{"formula": "infinite-layer SrCuO2", "sg": "P4/mmm", "case": "Ag substituting for Cu, 1 in 8", "xc": "PBEsol", "substitution energy [eV]": 1.0}
{"formula": "Nb4N5 (niobium nitride)", "sg": "I4/m, tetragonal", "case": "O-for-N substitution (O_N) (5-fold site), 1 out of 20", "xc": "r²SCAN+D3(BJ)", "substitution energy [eV]": -1.9}
{"formula": "Y2C3N6", "sg": "P-1, triclinic", "case": "Cr-for-Y substitution (Cr_Y), 1 out of 6", "xc": "r2SCAN", "substitution energy [eV]": 5.5}
{"formula": "Ba2YSnO6", "sg": "Fm-3m", "case": "F substituting for O, 1 in 18", "xc": "r2SCAN", "substitution energy [eV]": -3.6}
{"formula": "CuInSiTe4", "sg": "I-4, tetragonal", "case": "Co-for-Cu substitution (Co_Cu), 1 out of 5", "xc": "LDA", "remark": "doubtful: it includes the strain energy of another functional's geometry", "substitution energy [eV]": 1.8}
{"formula": "Al2B5N7", "sg": "C2, monoclinic", "case": "Sn-for-Al substitution (Sn_Al), 1 out of 6", "xc": "HSE06", "substitution energy [eV]": 8.7}
{"formula": "Ru2Si (ruthenium silicide)", "sg": "Pnma, orthorhombic", "case": "Co-for-Ru substitution (Co_Ru) (site 2 of 2), 1 out of 16", "xc": "r2SCAN", "substitution energy [eV]": 0.3}
{"formula": "Ag2GaAlO4", "sg": "I-4", "case": "Si substituting for Ga, 1 in 4", "xc": "r²SCAN+rVV10", "substitution energy [eV]": -2.7}
{"formula": "zinc-blende indium monophosphide", "sg": "F-43m, cubic", "case": "Fe-for-In substitution (Fe_In), 1 out of 16", "xc": "TM", "remark": "doubtful: it includes the strain energy of another functional's geometry", "substitution energy [eV]": 1.6}
{"formula": "ScAgCuAl intermetallic", "sg": "F-43m, cubic", "case": "Cd-for-Al substitution (Cd_Al), 1 out of 8", "xc": "PET-MAD-S 1.6 (machine-learned potential)", "substitution energy [eV]": 0.5}
{"formula": "Pt2Al intermetallic", "sg": "Fm-3m, cubic", "case": "Pd-for-Pt substitution (Pd_Pt), 1 out of 16", "xc": "HSE06", "substitution energy [eV]": 0.1}
{"formula": "ordered Hf0.5Ti0.5Al", "sg": "P4/mmm, tetragonal", "case": "Zr-for-Hf substitution (Zr_Hf), 1 out of 8", "xc": "LDA", "remark": "doubtful: it includes the strain energy of another functional's geometry", "substitution energy [eV]": -0.2}
{"formula": "Mg2HfZrN4 (magnesium hafnium zirconium nitride)", "sg": "P2/m, monoclinic", "case": "Li-for-Mg substitution (Li_Mg) (site 1 of 2), 1 out of 8", "xc": "r2SCAN", "substitution energy [eV]": 2.2}
{"formula": "rock-salt tantalum(IV) carbide", "case": "Ti-for-Ta substitution (Ti_Ta), 1 out of 27", "xc": "PBEsol", "substitution energy [eV]": -0.9}
{"formula": "FeAg3C6N6", "sg": "P-31m, trigonal", "case": "B-for-C substitution (B_C), 1 out of 12", "xc": "r2SCAN", "remark": "doubtful: it includes the strain energy of another functional's geometry", "substitution energy [eV]": 1.0}
{"formula": "Cu2ZnSnSe4", "sg": "I-42m", "case": "W substituting for Cu, 1 in 8", "xc": "PET-OMat-S+D3(BJ) (machine-learned potential)", "substitution energy [eV]": 3.1}